Calculated properties

| compound | space group | system | functional | remark | result |
|---|---|---|---|---|---|
| Ta2NbCN2 | P3m1 | - | LDA | - | electronic density of states near the Fermi level (within about 0.2 eV) 0.397 states/eV per atom |
| HfNbN2 | P-6m2 | - | r²SCAN | - | electronic density of states near the Fermi level (within about 0.2 eV) 0.332 states/eV per atom; mean carrier speed at the Fermi energy 4.656 10⁵ m/s; isotropic shear modulus μ (Hill approximation) 174.5 GPa; E_Hill 438.5 GPa; C11 561.0 GPa; C12 186.4 GPa |
| ordered Nb0.5Ta0.5C | P4/nmm | same cell size and shape as HfTaC2 | PBEsol | - | electronic density of states near the Fermi level (within about 0.2 eV) 0.364 states/eV per atom |
| dibarium nitride | R-3m | external pressure of 1 GPa | r2SCAN+rVV10 | - | electronic density of states near the Fermi level (within about 0.2 eV) 0.567 states/eV per atom; mean carrier speed at the Fermi energy 2.983 10⁵ m/s |
| AlB2-type vanadium diboride | - | - | PBE | - | electronic density of states near the Fermi level (within about 0.2 eV) 0.393 states/eV per atom; mean carrier speed at the Fermi energy 5.007 10⁵ m/s |
| niobium trialuminide | I4/mmm | same cell size and shape as CuAl3 | PBEsol | doubtful | electronic density of states near the Fermi level (within about 0.2 eV) 0.136 states/eV per atom |
| cadmium monoxide | Fm-3m | - | PBE | doubtful | electronic density of states near the Fermi level (within about 0.2 eV) 0.045 states/eV per atom |
| B2 YZn | - | +1.5% uniaxial deformation along [001] | PBEsol | - | electronic density of states near the Fermi level (within about 0.2 eV) 1.153 states/eV per atom; mean carrier speed at the Fermi energy 2.855 10⁵ m/s; Drude plasma energy ħω_p averaged over directions 4.069 eV; basal-plane Drude plasma energy ħω_p 3.945 eV; intraband plasma frequency ωp (E ∥ c) 4.305 eV; directionally averaged resistivity–mean free path product 10.86 10⁻¹⁶ Ω m² |